Computed values

r²SCAN gives La$_{2}$Pd$_{6}$P$_{3}$ (P-62m) a DOS at the Fermi level of 0.37 per eV per atom.